the product complex of the gas-phase abstraction Pt(acac)2 + OH → Pt(CH3C(O)CHC(CH2)O)(acac) + H2O, doublet; acac: acetylacetonate by ωB97X-D3(BJ) -> r(C–H) of the scissile bond 4.34 Å, MBO(C–H) for the bond broken during the reaction 0.00, oxygen–hydrogen distance for the bond that the reaction forms 0.96 Å, O–H Mayer BO (bond made in the reaction) 0.99
Al,F-codoped polar orthorhombic ZrO2 (Pca2₁) with Al on 3.12% of cation sites and F on 1.56% of anion sites, mechanically free, single Zr31AlO63F SQS, monodomain, long axis as 1, polarization as 3, sign of P taken from the fluorite reference by LDA (remark: not checked against measurements) -> elastic stiffness C44 84 GPa, elastic stiffness C55 87 GPa, elastic stiffness C66 123 GPa